Crystal; Space group; System; Theory; Remark; Result
Lu3As2Bi; P-3m1, No. 164; -; HISS; -; V/N 25.2 Å3/atom
KLiPtF6; P312; -; SevenNet-0 (machine-learned potential); without LO-TO splitting; top zone-centre optical mode 564 cm-1
NaLiSe; P42/mmc, No. 131; -; hybrid DFT (HSE06); -; "ρ_calc 2.680 g/cm³; average nearest-neighbor distance 2.798 Å; lattice constant a 4.572 Å; lattice parameter c 6.456 Å; Se-site bond length averaged over the 8 nearest neighbours 2.798 Å"
Mg2CdO3; P-3m1; at 6 GPa; DFT (r2SCAN); -; theoretical E_g (direct) 3.008 eV
Ti2SnGeO8; Cmmm, No. 65; -; DFT-PBEsol; -; "harmonic mean of the directional hole effective masses 1.662 m0; G_VRH 108.8 GPa; Hill-averaged Young's modulus 279.3 GPa; Poisson's ratio (Hill) 0.283; polycrystalline P-wave velocity 8.145 km/s"
Zn4Pt2GaSi; P-6m2; -; DFT (r2SCAN); -; V/N 15.3 Å3/atom
YPd2Al; P63/mmc, No. 194; at 9 GPa; HSE12; -; lowest Γ-point phonon frequency excluding acoustic modes (imaginary reported as negative) 82.97 cm-1
Ag4ZnCuAl2; Cmmm, No. 65; lattice fixed to that of Pd4ZnCuAl2; DFT (LDA); -; average DOS within approximately ±0.2 eV of the Fermi level 0.225 states/eV per atom